With DFT (LDA), we obtain for monoclinic In₂Hf₅(100) (space group C2/m, monoclinic) (slab thickness = 18.9 Å) (remark: doubtful: it includes the strain energy of another functional's geometry) an E_surf of 2.01 J m⁻².
Calculations on rhombohedral SnGe₃(101̄0) (space group R3̄, rhombohedral) (slab thickness = 9.0 Å) with DFT (r2SCAN) yield an E_surf of 0.61 J m⁻².
With hybrid DFT (HSE06), we obtain for rhombohedral Cr₆Ti₇(101̄1) (space group R3̄m, rhombohedral) (slab thickness = 4.1 Å) (remark: doubtful: it includes the strain energy of another functional's geometry) an E_surf of 2.50 J m⁻².
With hybrid DFT (HSE06), we obtain for the (110) surface of VNi (space group P4/nmm) (10.4 Å film) (remark: doubtful: it includes the strain energy of another functional's geometry) an E_surf of 2.57 J m⁻².